According to HSE06 on r²SCAN geometries, the metal with the most spin at an O vacancy holding one H (charge 0; with one electron trapped on metals) in amorphous InGaZnO4 (remark: not checked against measurements; a learned potential made the glass; this method's Ga and In couplings were 30 to 70% too small in two measured radicals; the isotropic part lacks core polarization; such forms are almost never the stable ones; most sites may ionize in a larger cell; some sites aren't minima in HSE06; some sites ionize in HSE06) has an isotropic ¹¹⁵In hyperfine coupling (mean over 11 sites where that is In) of 5595 MHz, a minimum isotropic ¹¹⁵In hyperfine coupling constant among 11 sites where that atom is In of 2261 MHz, an isotropic hyperfine coupling constant (hfcc) of indium-115, maximum for the 11 sites in which that atom is indium of 7978 MHz and a scatter (1σ) of the isotropic ¹¹⁵In hyperfine coupling (over 11 sites where that is In) of 1804 MHz.